Simulation summary

| Formula | System | Theory | Remark | Mean initial-state O 1s binding-energy shift (relative to the same atoms without the defect) [eV] |
|---|---|---|---|---|
| low-density amorphous InGaZnO₄ (5.53 g/cm³) | 19 non-hydroxyl O atoms (those within 4 Å of the defect) at an O vacancy holding two H (charge +2; as one H on metal and a hydroxyl; the missing O was bonded to 1 In, 1 Ga and 1 Zn; nearest metals Zn at 1.9 Å, In at 2.1 Å, Ga at 2.7 Å, Zn at 3.4 Å and Zn at 3.4 Å) | r2SCAN | not checked against measurements; a learned potential made the glass; without the cell's charged background, about 0.2 eV higher per unit of positive charge | 0.16 |